Crystal & Space group & Case & Functional & Remark & Result \\
\hline
Ru2Al3 & I4/mmm & palladium diffusion by exchange with a vacancy, solute Pd substituted for Al plus an Al vacancy as the starting pair, whose minimum-energy configuration has Pd on the Ru site, rich conditions bounded by the pure elements or by vacancies forming spontaneously, ignoring competing phases & PBEsol on r2SCAN geometries & the same calculation in r2SCAN missed its lab check; an upper bound; diffusion in real samples may be far faster & Q with thermal equilibrium vacancies (Ru-rich limit) 2.82 eV; Q with thermal equilibrium vacancies (Al-rich limit) 3.94 eV \\
a shorted capacitor of tetragonal (P4mm) BaTiO3 (001) between Al(001) electrodes & - & 17 cation planes thick, ending in BaO, fcc Al strained to fit the film, started as one domain, polarity named as it started, planes counted from the interface that the polarization points away from & r2SCAN+rVV10 & not checked against measurements; the film split into two opposed domains, so its polarization and field are only means; an electrode reconstructed & layer-projected DOS at the Fermi energy, cation layer 13 0.012 per eV per cation; layer-projected DOS at the Fermi energy, cation layer 14 0.77 per eV per cation; layer-projected DOS at the Fermi energy, cation layer 15 0.0087 per eV per cation; layer-projected DOS at the Fermi energy, cation layer 16 0.65 per eV per cation; layer-projected DOS at the Fermi energy, cation layer 17 0.010 per eV per cation \\
the reaction RhCl(CO)2* → RhCl(CO)* + CO* on Si-terminated MnP-type RhSi(011) (axes b < a < c) precovered with 7.6 CH3 per nm² & - & 1.58 nm² cell & harmonic transition-state theory on RPBE//rev-vdW-DF2 & the surface itself rearranges; the layer rearranges into a higher form than its reference, and a lower one may exist; the search may have missed a lower arrangement of the layer; the barrier may be far too high, as the top wasn't joined to the reactant; no saddle, as the path falls straight to the products; may be too fast, as any rise to the separated fragments isn't counted; the reactant is unbound in this method, so this means little & lg(k_fwd/s⁻¹) at 200 °C 9.4; lg(k_fwd/s⁻¹) at 300 °C 10.1; lg(k_fwd/s⁻¹) at 400 °C 10.6 \\
reaction Ni(CH2CHCH2)(Cp)* + H* → Ni(Cp)* + CH3CHCH2* on Al/Ni-terminated NiAl(110) precovered with 10.7 H per nm² & - & surface cell area 0.94 nm² & r2SCAN+rVV10//rev-vdW-DF2 & the same calculation in rev-vdW-DF2 missed its lab check on clean surfaces' barriers; the path may rise further; only an estimate, as no saddle converged & Ea relative to separately adsorbed reactants 0.30 eV \\
second activated complex formed as H3PO4 splits the gallium–antimony bond of GaCl2(H2O)-SbH2 (a cluster mimicking GaSb) in aqueous solution & - & 3 further explicit waters, etchant at 1 mol/L, a path on which the metal first binds the new group; at this point: 2 H transfers & ωB97M-V/SMD//B3LYP-D4 & - & WBI(Ga–Sb_leaving) 0.88; IAO-derived charge of the gallium center 0.72 e; IAO atomic charge on the departing Sb atom 0.53 e \\
V_Al near the Al2O3/Al0.25Ga0.75N(0001) interface & - & in Al0.25Ga0.75N, 0.8 Å from interface 1 (Al0.25Ga0.75N (0001), Ga face, against Al2O3), 3 N + 1 O neighbours & HSE & one site in one model; a broken-symmetry spin state; this method missed its lab check & isotropic hyperfine coupling constant A_iso of the 14N nucleus with the most spin density, charge state 0 32.7 MHz \\
zincite (ZnO) & - & substitutional palladium impurity at the zinc site, charge 0, spin 1, about Cs symmetry, nucleus: O with 3 Zn at 1.97 Å and 1 Pd at 2.14 Å, 2.14 Å from the atom with the most spin, mean of 2 alike & HSE & - & ¹⁷O isotropic hyperfine coupling constant -35.1 MHz; uniaxial hyperfine constant b of the oxygen-17 nucleus (A∥ = a + 2b) -13.2 MHz; CQ(¹⁷O) -2.00 MHz; EFG asymmetry parameter η 0.03; local spin population from Voronoi analysis 0.162 electrons; PAW-sphere s spin population of the atom 0.009 electrons \\
reaction Al(N(CH3)2)(hfac)* → Al(hfac)* + N(CH3)2* on Al/Cu-terminated η2-CuAl(001) (axes b < c < a) & - & hfac: hexafluoroacetylacetonate & RPBE//rev-vdW-DF2 & this method puts whole depositions too far uphill & energy of reaction with all species adsorbed separately 0.57 eV \\
H-transfer step from adsorbed CH3C to the Ir(100) surface, CH3C* → CH2C* + H* & - & - & harmonic transition-state theory on rev-vdW-DF2 & this method missed its lab check on barriers & lg(k_fwd/s⁻¹) at 200 °C 4.9; lg(k_fwd/s⁻¹) at 300 °C 6.2; lg(k_fwd/s⁻¹) at 400 °C 7.1; log10(k_rev/s⁻¹) at 300 °C, per site at unit coverages 6.7 \\
TiSi2 & Fddd & randomly distributed substitutional Ru on Ti sites, Ti-site fraction 9%, overall site fraction 2.9/100, no phonons, direction-averaged & LDA + Kubo-Greenwood on PBEsol geometries & - & residual electrical resistivity 93.5 micro-ohm cm; concentration-normalised residual resistivity of the defects 33 μΩ cm per % of sites \\
water-solvated [Mg(NO3)(OH)(H2O)4] complex & - & octahedral, singlet, ligand bound by 1 O; ligand, in any protonation state: nitrate & B3LYP-D4/C-PCM with no outer waters & - & bond distance R(Mg–O) to the ligand 2.160 Å; length of the Mg–O(H) bond 1.954 Å; shortest Mg–OH2 bond length 2.120 Å; largest Mg–Ow bond distance 2.135 Å \\
the aqueous equilibrium [Ce(C3H2O4)2(H2O)4]⁻ ⇌ [Ce(C3H2O4)2(OH)(H2O)2]²⁻ + H2O + H⁺ & - & ligand, in any protonation state: malonate & ωB97M-V/SMD//B3LYP-D4 with 12 explicit outer waters & this method missed its lab check; the method's mean absolute error on like measurements is 1.6 log units & dissociation constant (pKa, 25 °C) 13.6; standard free energy of reaction (ΔG°_r, 25 °C) 77.7 kJ mol⁻¹ \\
GaN(10-10) with coadsorbed OH (one on each surface Ga) and H (one on each surface N) & - & etch step *Ga + *OH + HF(g) + NH3(g) → *Ga-F + H2O(g) + NH3(g) (HF turning OH into H2O, with NH3 as the proton's relay), 0.99 nm² surface cell & rev-vdW-DF2//r2SCAN+rVV10 & not checked against measurements; a higher saddle may lie on the way; the saddle covers only a later part of the step; the saddle covers only part of the step & E(TS) − E(adsorbed products) 0.15 eV \\
otherwise adsorbate-free InP(110) surface & - & reaction CH3* + H* → CH4(g) (recombinative desorption) at two top atoms that face each other across a trough (In-CH3 and P-H), 1.47 nm² surface cell & HSE06-D3(BJ)//r2SCAN+rVV10 & r2SCAN+rVV10 missed its lab check on barriers & activation energy barrier (Ea) 1.14 eV; reverse activation barrier measured from the adsorbed final state 1.81 eV \\
Si vacancy near the interface of nitrided SiO2 on the polar faces of 4H-SiC & - & 3.8 Å into the 4H-SiC from interface 2, the C face, (000-1), of 4H-SiC against nitrided SiO2, at a site bonded to 4 C & r²SCAN & one site in one model; a metastable level in HSE06; the defect moves or rebonds away from this site; its rebonding leaves an atom further out short of a bond; the same calculation in HSE06 missed its lab check & position of the +1/0 charge transition level relative to the valence-band maximum of 4H-SiC 1.77 eV \\
the aqueous equilibrium [Ge(OH)5]⁻ + C6H6O ⇌ [Ge(C6H5O)(OH)4]⁻ + H2O & - & ligand, in any protonation state: phenolate & PBE0-D3(BJ)/SMD//B3LYP-D4 with no outer waters & not checked against measurements, and ωB97M-V/SMD's mean absolute error on binding constants is 9.3 log units & decadic logarithm of Keq at 25 °C 0.0 \\
zircon-type ZrSiO4 & - & substitutional bismuth impurity at the silicon site & r²SCAN & - & Bader charge of the Bi atom in charge state +1 2.50 e; Bader charge of the Bi atom in charge state 0 2.13 e; Bader charge of the Bi atom in charge state -1 1.91 e \\
amorphous phase of In-Ga-Zn-O with 1:2:1 cation stoichiometry & - & O atom (bonded to 1 In and 2 Ga at 1.82 to 2.10 Å), quenched sample no. 6, free of defects & HSE06 on r2SCAN geometries & such values missed their lab check; a learned potential made the glass & ¹⁷O NMR quadrupolar coupling parameter C_Q 5.81 MHz \\
monoclinic HfO2(001) between TiN(111) electrodes & - & Hf atom (bonded to 4 O at 2.02 to 2.22 Å and 1 Ti at 3.09 Å; 1.8 Å from the defect's centre; 2.5 Å into the monoclinic HfO2(001) from the electrode's outer plane) at an O vacancy (0.9 Å outside the electrode's outer plane) in a stack & LAK ΔSCF on r2SCAN geometries & atoms' shifts narrowly missed their lab check; one small model of the interface; the frozen core made Hf's shifts 21% too large in test molecules & change in the same atom's Hf 4f binding energy on introducing the defect -0.02 eV \\
interstitial H near the interface of Al2O3 on cation-terminated In0.5Ga0.5As(001) & - & 5.1 Å into the amorphous Al2O3 from interface 1, the upper cation-terminated (001) face of In0.5Ga0.5As against Al2O3, bonded to 1 O at charge +1, bonded to 2 Al at charge -1 & HSE & one site in one model; shallow levels aren't counted; includes a wider rearrangement of the stack & thermodynamically stable charge state for all Fermi levels in the In0.5Ga0.5As gap 1 e \\
diamond cubic Si & Fd-3m & substitutional indium impurity neighboring a substitutional gold impurity, charge -1, spin 1/2, about Cs symmetry, nucleus: Si with 4 Si at 2.36 Å, 3.82 Å from the atom with the most spin, mean of 2 alike & HSE & the isotropic part lacks core polarization & ²⁹Si a_iso -23.0 MHz; A_dip(²⁹Si) (A∥ = A_iso + 2A_dip) -3.91 MHz \\
undercoordinated Si atom with three O neighbours near the interface in model 2 of SiO2 on Si(001) & - & 2.6 Å into the amorphous SiO2 from interface 1, total charge 0, reaction: Si• + H2S → Si-SH + H & RPBE & one path at one site in one model; the bonds that change differ from those named; the released atom ends up bonded, not free; not checked against measurements & transition-state energy relative to the isolated neutral dangling bond and gas-phase H2S 1.84 eV; formation energy of the final state from the neutral dangling bond and gas-phase H2S 0.65 eV \\
gas-phase dissociation SnCl2(OEt) → SnCl2 + OEt & - & - & CCSD(T)//ωB97X-D3(BJ) & not checked against measurements; a structure keeps a stray imaginary mode & bond dissociation energy at 0 K 1.38 eV \\
Si0.5Ge0.5 (100) (2×1) dimer-reconstructed surface, one H per dimer atom, with 13.1 extra O/nm² & - & recoil ejection of OH from the surface, entire OH fragment knocked perpendicularly away from the surface, initially held by 1 O–Si bond with its O atom 0.26 Å lower than the highest atom, lateral cell area 1.22 nm², 0 K & PBEsol on r2SCAN geometries & not checked against measurements & energy cost of removing a neutral OH group with both fragment and surface held rigid 6.14 eV \\